Calculated properties

Task: estimate the PBEsol result for monoclinic Ge4CoSi11 (Cm) (distant pair).
Answer: shortest Co···Co pair distance d_min 4.889 Å